Calculated properties

With r2SCAN, we obtain for Si(100) covered by CoSi2, with C segregation an interface energy E_int of 1.34 J/m². With r²SCAN with HSE06 band edges, we obtain for Al2O3 with a Ru3Be metal gate (remark: a learned potential made the glass; doubtful) an E_F − E_v at the interface of 4.019 eV.